Computed values

crystal; symmetry; case; functional; result
platinum copper germanide Pt5Cu4Ge; P4/m, tetragonal; (121) face, slab: large; r2SCAN meta-GGA; "DFT-r2SCAN H2O adsorption energy -0.48 eV; DFT-r2SCAN NH3 adsorption energy -0.85 eV; E_ads(H2O) − E_ads(NH3) (r2SCAN) 0.368 eV"
molybdenum beryllium boride Mo5Be2B4; Cmmm, orthorhombic; (010) face; r2SCAN meta-GGA; DFT-r2SCAN H2O adsorption energy -0.88 eV